Computed values

Calculations on LiRuPb<sub>2</sub> (Fm-3m) with MS2 yield a computed E<sub>gap</sub> of 0.00 eV.